SrMg$_6$La$_5$(100) surface (Immm, orthorhombic), 8.3 Å thick | HSE06 | calculated bandgap energy: 0.00 eV
Mo$_2$PtAl$_9$ (R3, rhombohedral), Ga substitutional on Al (site 3 of 5), 1 in every 36 substituted | PET-MAD-S 1.6 (machine-learned potential) | ΔE$_{sub}$: 0.23 eV